First-principles data

Calculations on a surface C atom (bonded to 2 H and Si, and to C of the adsorbate; 0.5 Å below the adsorbate-free surface's top heavy atom) beside reacted CF2 (turned into CHF2 (with H from the slab, on C)) on CH3-terminated α-cristobalite SiO2(101) (4.9 Si-CH3/nm²) (coverage 0.61 per nm²) with r2SCAN on r2SCAN+rVV10 geometries (remark: other products may be lower) yield a Bader charge on C in the ground state of -0.69 e and a q_Bader(C) with the core hole (hole charge included) of -1.37 e.
Calculations on a C atom (in C6H18N3Ti; bonded to 3 H and N; one of 6 alike) of the adsorbed product of the step O-H* + Ti(NMe2)4 → O-Ti(NMe2)3* + HNMe2 on (OH + H)/AlN(10-10) (one Al-OH bond per top Al, one N-H bond per top N) (coverage 1.08 per nm²) with r2SCAN on r2SCAN+rVV10 geometries (remark: the surface is metastable, as it has a lower form; the product may have lower forms) yield a Bader charge on C in the ground state of 0.40 e, a q_Bader(C) with the core hole (hole charge included) of -0.75 e, a screening electrons gained by the adsorbate with the core hole (Bader count, which overstates charge transfer) of 0.12 and an initial-state C 1s CLS range over like atoms (max − min) of 0.42 eV.
With r2SCAN on r2SCAN+rVV10 geometries, we obtain for a C atom (in C7H12NOZr; bonded to H, 2 C and Zr; one of 5 alike) of the adsorbed product of the step O-Zr(C5H5)(NMe2)2* + H2O → O-Zr(C5H5)(NMe2)(OH)* + HNMe2 (earlier: ZrCp(NMe2)3 binds at O-H and loses NMe2 as HNMe2) on hydroxylated monoclinic HfO2(-111) surface (2.3 terminal OH/nm², 2.3 bridging OH/nm²) (coverage 0.76 per nm²) (remark: the product may have lower forms) a Bader charge on C in the ground state of -0.18 e, a q_Bader(C) with the core hole (hole charge included) of -1.27 e, a screening electrons gained by the adsorbate with the core hole (Bader count, which overstates charge transfer) of 0.20 and an initial-state C 1s CLS range over like atoms (max − min) of 0.08 eV.
Calculations on a C atom (in C6H17HfN3; bonded to 3 H and N; 4.6 Å above the adsorbate-free surface's top heavy atom; one of 3 alike) of reacted Hf(NMe2)4 (split into C6H17HfN3 (on N and Si), H (on N) and C2H6N (on Si)) on bare β-Si3N4 (10-10) surface (coverage 0.76 per nm²) with r2SCAN on r2SCAN+rVV10 geometries (remark: other products may be lower) yield a Bader charge on C in the ground state of 0.36 e, a q_Bader(C) with the core hole (hole charge included) of -0.77 e, a screening electrons gained by the adsorbate with the core hole (Bader count, which overstates charge transfer) of 0.22 and an initial-state C 1s CLS range over like atoms (max − min) of 0.28 eV.
Calculations on a C atom (bonded to 2 H, C and Si) of intact adsorbed (3-aminopropyl)triethoxysilane on bare Cu(111) slab (coverage 0.67 per nm²) with r2SCAN on r2SCAN+rVV10 geometries yield a Bader charge on C in the ground state of -0.70 e, a q_Bader(C) with the core hole (hole charge included) of -1.39 e and a screening electrons gained by the adsorbate with the core hole (Bader count, which overstates charge transfer) of 0.31.
Calculations on a C atom (in C13H17HfO; bonded to 3 H and O) of reacted Hf(MeCp)2Me(OMe) (split into C13H17ClHfO (with Cl from the slab, with no bond to the surface) and CH3 (on Si)) on Cl/Si(100)-(2×1) (1 ML, one Cl per dimer atom) (coverage 0.42 per nm²) with r2SCAN on r2SCAN+rVV10 geometries (remark: other products may be lower) yield a Bader charge on C in the ground state of 0.62 e, a q_Bader(C) with the core hole (hole charge included) of -0.53 e and a screening electrons gained by the adsorbate with the core hole (Bader count, which overstates charge transfer) of 0.08.
With r2SCAN on r2SCAN+rVV10 geometries, we obtain for a C atom (bonded to 3 C, and to W of the surface) of intact adsorbed Ru(EtCp)2 on bare W(110) (coverage 0.88 per nm²) (remark: partly dissociated, with a bond stretched by over 18%) a Bader charge on C in the ground state of -0.22 e, a q_Bader(C) with the core hole (hole charge included) of -1.07 e and a screening electrons gained by the adsorbate with the core hole (Bader count, which overstates charge transfer) of 0.89.
With r2SCAN on r2SCAN+rVV10 geometries, we obtain for a C atom (in a molecule with no bond to the surface; bonded to H, O and C) of intact adsorbed benzaldehyde on hydroxyl-terminated α-Al2O3(0001) at a bridging OH coverage of 15.3 nm⁻² (coverage 0.73 per nm²) (remark: less sure, as electrons probably drifted into a level that the hole pulls down) a q_Bader(C) with the core hole (hole charge included) of -0.15 e and a screening electrons gained by the adsorbate with the core hole (Bader count, which overstates charge transfer) of 0.35.
With r2SCAN on r2SCAN+rVV10 geometries, we obtain for a C atom (in C4H12NSi; bonded to 3 H and C; one of 2 alike) of the adsorbed product of the step SiH2(NEt2)2 → SiH2(NEt2)* + NEt2* on bare Ge(100), with buckled dimers (p(2×2)) (coverage 0.78 per nm²) (remark: the product may have lower forms) a Bader charge on C in the ground state of 0.02 e, a q_Bader(C) with the core hole (hole charge included) of -1.12 e, a screening electrons gained by the adsorbate with the core hole (Bader count, which overstates charge transfer) of 0.16 and an initial-state C 1s CLS range over like atoms (max − min) of 0.11 eV.
Calculations on a C atom (bonded to H, 2 C and Hf; C-C 1.46 Å, C-Hf 2.42 Å) of intact adsorbed HfCp2Cl2 on hydroxylated monoclinic ZrO2(-111), with 4.5 bridging OH per nm² (coverage 0.75 per nm²) with r2SCAN on r2SCAN+rVV10 geometries (remark: partly dissociated, with a bond stretched by over 18%; at best metastable, as a reacted form is lower; a bond of the surface opens) yield a Bader charge on C in the ground state of -0.36 e, a q_Bader(C) with the core hole (hole charge included) of -1.29 e and a screening electrons gained by the adsorbate with the core hole (Bader count, which overstates charge transfer) of 0.14.